DFT results

crystal & symmetry & functional & ΔEf [eV/atom] \\
\hline
Cs₂PBr₅ & I4mm & r2SCAN meta-GGA & -1.2 \\
Ta₂GaC MAX phase & P6₃/mmc & r2SCAN meta-GGA & -0.6 \\
CuAl2-type Cr₂B & - & r2SCAN meta-GGA & -0.2 \\
α-GaGeTe & - & r²SCAN+rVV10 & -0.3 \\